Within r2SCAN, orthorhombic Sr2AlSi3 (space group Imm2) is found to have a density ρ of 3.38 g/cm3, an energy relative to competing phases of 30 meV per atom, a cohesive energy E_c of 3.95 eV atom⁻¹ and a density of states at the Fermi energy of 0.36 per eV per atom.

trigonal BaCaMgP2 (space group P3m1) was studied in HSE06, where its calculated band gap equals 2.1 eV.